Q: What does r2SCAN give for LaRhAl [Pbcm]?
A: The Al 3p orbital occupancy per atom is 2.0 and the centroid of the occupied Al 3p PDOS (EF = 0) is -2.75 eV.

Task: estimate the r2SCAN result for double perovskite Ba2ErRuO6.
Answer: ⟨V_Bader⟩(Ba) 22.2 Å^3, ⟨V_Bader⟩(Er) 11.9 Å^3, ⟨V_Bader⟩(Ru) 9.6 Å^3 and ⟨V_Bader⟩(O) 12.9 Å^3

Q: What does r2SCAN+U give for O12 Sb4 V1 [P1]?
A: The elastic constant C44 is 54.4 GPa, the elastic constant C55 is 58.2 GPa, the elastic constant C66 is 134 GPa, the elastic constant C14 is -10.6 GPa, the elastic constant C15 is 8.4 GPa and the elastic constant C16 is 9.0 GPa.

Q: What does r2SCAN give for Mg2 Tl1 [P-62m]?
A: The shear elastic modulus is 15.0 GPa, the modulus of elasticity in tension is 40.5 GPa, the Poisson coefficient is 0.35, the mass density is 6.08 g/cm^3, the bulk modulus (K) is 43.3 GPa and the universal anisotropy is 0.39.
Experiment gives Mg2 Tl1 (Fe2P type, P-62m) a density of 6.05 g/cm³ (powder, X-ray density).

Task: estimate the r2SCAN result for Cu2Ag3Zn7 [P2/m].
Answer: colour parameter L* 88, a* coordinate in CIELAB color space 1, b* coordinate in CIELAB colour space 1 and CIELAB chroma 2

Task: estimate the r2SCAN result for Cr3 Se6 Tl2 [C2/m].
Answer: magnetization M 0.75 μB/atom

Q: What does r2SCAN give for Ca1 Ge2 Mg1 Rh1 [I-4m2]?
A: The (Vxx − Vyy)/Vzz at the Rh site is 0.00, the principal EFG component Vzz at the Ge site is -4.71 ×10²¹ V/m², the (Vxx − Vyy)/Vzz at the Ge site is 0.94, the Ge quadrupolar coupling constant CQ (absolute value) is 22.3 MHz and the frequency of the uppermost Ge NQR line is 3.44 MHz.

Task: estimate the r2SCAN result for Hf3 N2 Zr1 [C2/m].
Answer: electron population outside the atomic regions per formula unit 0.33